DFT results

compound	space group	case	experiment	functional	remark	result
ZrPt₂Se₅Te	Cm	-	-	r2SCAN+rVV10	-	calculated lowest direct bandgap 0.639 eV
KMoBr₆	R3̄m	-	-	AM05	doubtful: it includes the strain energy of another functional's geometry	ΔH_f -1.09 eV per atom
Pb2CdSn3S6	C2/m	-	-	LDA	doubtful: the gap is so narrow that the bands may be inverted	CBM effective mass 0.15 m_e
Al4CO4	Cmc21	+1% uniaxial strain along [100], other dimensions held	-	HSE06	-	calculated lowest direct bandgap 5.245 eV; median photon energy hν for optical transitions 10.81 eV; strain-induced change in total energy 1.055 meV/atom; uniaxial stress (tension positive) 2.974 GPa
BaGe₂	P3̄m1	-	-	RPA@r2SCAN	-	ΔH_f -0.56 eV per atom
Ba₂Sc₂S₅	Ima2	-	-	B3LYP	-	calculated lowest direct bandgap 2.914 eV
Ti2AuAg	Pmma	-	-	PBEsol	-	volume per atom 16.4 Å3/atom
Nb₄Zn₃	P6/mmm	same cell size and shape as Nb₄Al₃	-	HSE06	-	calculated VBM–CBM gap 0.00 eV
α-NbO₂	-	+2.4% [001]/[110] shear strain	-	PBEsol	-	strain-induced change in total energy 1.780 meV/atom; shear stress 2.027 GPa
alpha-BaZrP₂O₈	-	-	-	RPA@r2SCAN	-	ΔH_f -3.04 eV per atom
NbW2Ge2Si4	Fmm2	-	-	PET-OMAD-S (machine-learned potential)	-	volume per atom 14.2 Å3/atom
Pb₂MgZnS₄	Pm	same cell size and shape as Pb₂MgZnSe₄	-	HSE06	doubtful: a control may not isolate what it is meant to, or may not be quite as described	calculated VBM–CBM gap 2.82 eV
HP1-SiS₂	-	-	-	rev-vdW-DF2	-	m_h* (harmonic average over directions) 1.407 m_e
Li₃NbS₂Se₂	Cmm2	-	-	r2SCAN	-	calculated VBM–CBM gap 2.77 eV
CuAlS2	Pmn21	-	CuAlS2 (chalcopyrite, I-42d): refractive index 2.4	HSE06	-	strong-absorption edge at α = 10 × 10⁴ cm⁻¹ 3.318 eV; R at 589 nm 20.83 %; n(589 nm) 2.677; optical constant k at λ = 589 nm 0.072; n(193 nm) 2.580
C6H15Cl3CuN2O	Pna21	-	-	r2SCAN+D3(BJ)	without LO-TO splitting	highest phonon wavenumber at q = 0 (without LO–TO splitting) 3421 cm⁻¹